Crystal & Space group & Case & Functional & log10 partial ionic conductivity of sodium at 600 K with 2% of Na sites unoccupied (MD with a universal ML force field, value or upper bound) [S/cm] & Activation energy for Na diffusion with 2% Na vacancies from MD with a universal potential [eV] \\
\hline
ZnNa₂S₂ & Ibam, No. 72 & element: Na, temperature: 600, vacancies: 2 & PET-MAD, by classical dynamics & -0.77 & 0.20 \\